{"compound": "VNb", "space_group": "P4/nmm", "method": "HSE06", "V/N [A^3/atom]": 15.5}